First-principles data

Calculations on orthorhombic antimony trisulfide (cell parameters taken from Sb₂Se₃) with PBE+D3(BJ) (remark: without LO-TO splitting) yield a top optical phonon of 330 cm⁻¹.